{"compound": "NbS8P2", "space_group": "Cmce, no. 64", "method": "r²SCAN+rVV10 shifted to the HSE06 gap", "refractive index n along [100] at λ = 589 nm": 2.64, "refractive index along the b axis at 589 nm": 2.45, "refractive index for 589 nm light polarised parallel to the c-axis": 2.31}